{"formula": "BaCuSn3", "sg": "I4mm", "xc": "GGA-PBEsol", "remark": "without LO-TO splitting", "highest-frequency Γ mode without LO–TO splitting [cm⁻¹]": 177}
{"formula": "NiTa2O6", "sg": "P42/mnm", "case": "(001) surface, 4.5 Å film", "xc": "GGA-PBEsol", "electron affinity (EA) [eV]": 7.88}
{"formula": "skutterudite BaFe4Sb12", "xc": "HSE06 hybrid DFT", "DOS near EF (about ±0.4 eV) [states/eV per atom]": 0.287, "near-EF spin polarization [%]": 33.86, "largest local magnetic moment (spin contribution) [μ_B]": 2.184}
{"formula": "Al5As3BN3", "sg": "P3m1", "case": "neutral Al vacancy (V_Al) (site 5 of 5), 48 atoms/cell", "xc": "HSE12s", "DOS near EF (about ±0.4 eV) [states/eV per atom]": 0.063}
{"formula": "La3ScZn4 (110) surface", "sg": "P4/mmm", "case": "7.4-Å-thick slab", "xc": "HSE03", "remark": "doubtful: it includes the strain energy of another functional's geometry", "γ_surf [J m-2]": 0.85}
{"formula": "V4AuC2S", "sg": "P-6m2", "case": "(11-20) surface, 7.5 Å film", "xc": "HISS", "work function [eV]": 4.26}
{"formula": "C2GaSeTi4", "sg": "P-6m2", "xc": "HSE06 hybrid DFT", "calculated energy gap [eV]": 0.00}
{"formula": "Au2Mg3Zn2", "sg": "Cmmm", "case": "neutral Au-on-Zn antisite (Au_Zn), relative to the pure elements, supercell of 28 atoms", "xc": "PET-OMat-S (machine-learned potential)", "defect formation energy [eV]": -0.78}